[r2SCAN+D3(BJ)] TiSe5 (Cmcm), +2.4% biaxial strain in the (010) plane, other dimensions held: mean nearest-neighbor separation = 2.500 Å, shortest Ti–neighbor distance in the first coordination shell = 2.629 Å, longest Ti–neighbour distance in the first coordination sphere = 2.700 Å
[DFT-r2SCAN] TaAl₂ (P6₄22), on the lattice of TaRu2: mean nearest-neighbor separation = 2.657 Å, mean Al-site bond distance (CN = 10) = 2.739 Å
[DFT-r2SCAN] Ba₂Li₆In (P-3m1), -1.5% uniaxial strain along [0001] (remark: doubtful: the k-mesh, or the interpolation on it, may be too coarse): mean nearest-neighbor separation = 3.128 Å, shortest Li–neighbor distance in the first coordination shell = 2.996 Å
[DFT-PBEsol] PuBr3, sheet: mean nearest-neighbor separation = 2.900 Å, thickness excluding van der Waals radii = 4.402 Å, length of lattice vector a = 3.952 Å, b = 8.974 Å, average first-shell bond length around the Br site = 3.023 Å
[DFT-r2SCAN] Sr₂Ga₂Bi (Cmmm), on the lattice of Sr2Sn2Bi: mean nearest-neighbor separation = 3.123 Å, mean Ga-site bond distance (CN = 9) = 3.314 Å
[DFT-r2SCAN] Ti3Pt (Pm-3n), +1.5% shear strain between [110] and [001]: mean nearest-neighbor separation = 2.583 Å, shortest Ti–neighbor distance in the first coordination shell = 2.513 Å, longest Ti–neighbour distance in the first coordination sphere = 3.094 Å
[DFT-r2SCAN] Co₄CuAl₅ (R-3m), +3% biaxial strain in the (0001) plane, other dimensions held: mean nearest-neighbor separation = 2.442 Å, shortest Co–neighbor distance in the first coordination shell = 2.426 Å, longest Co–neighbour distance in the first coordination sphere = 2.928 Å
[DFT-PBEsol] MnAuLi (I4mm), spins up-up-down: mean nearest-neighbor separation = 2.678 Å
[DFT-PBEsol] Cu₂CoGaSe₄ (Fmm2), spins up-up-down: mean nearest-neighbor separation = 2.340 Å
[rev-vdW-DF2] HfZrSe2Te2 (P-3m1), on the lattice of HfTiSe2Te2: mean nearest-neighbor separation = 2.765 Å, mean Zr-site bond distance (CN = 6) = 2.686 Å
[DFT-r2SCAN] CdGeP₂ (cadmium germanium phosphide) (P-4m2), on the lattice of CdSnP2: mean nearest-neighbor separation = 2.514 Å, mean Ge-site bond distance (CN = 4) = 2.476 Å
[DFT-HSE06] BaSiP2O8 (C2/m), -2.4% biaxial strain in the (001) plane, other dimensions held: mean nearest-neighbor separation = 1.630 Å, shortest Ba–neighbor distance in the first coordination shell = 2.691 Å, longest Ba–neighbour distance in the first coordination sphere = 2.925 Å
[r2SCAN+rVV10] Pb2Li2STeF2 (P4mm), on the lattice of Ba2Li2STeF2: mean nearest-neighbor separation = 2.574 Å, mean Pb-site bond distance (CN = 4) = 2.596 Å
[DFT-PBEsol] Fe₃CoMn₂ (C2/m), +1.6% biaxial strain in the (001) plane, other dimensions held (remark: doubtful): mean nearest-neighbor separation = 2.439 Å, shortest Fe–neighbor distance in the first coordination shell = 2.443 Å, longest Fe–neighbour distance in the first coordination sphere = 2.514 Å
[DFT-r2SCAN] AgCd₂InSe₄ (Cm), on the lattice of AgCd2GaSe4: mean nearest-neighbor separation = 2.568 Å, mean In-site bond distance (CN = 4) = 2.597 Å
[DFT-r2SCAN] Cu₃AuS₂ (R32), +4.5% uniaxial strain along [0001], other dimensions held: mean nearest-neighbor separation = 2.191 Å, shortest S–neighbor distance in the first coordination shell = 2.165 Å, longest S–neighbour distance in the first coordination sphere = 2.320 Å